Simulation summary

| Formula | Functional | ρ_calc [g/cm^3] | Formation energy ΔEcp relative to the most competing phases [meV per atom] |
|---|---|---|---|
| ABW-type FeCsSiO4 | r2SCAN+U | 3.83 | -30 |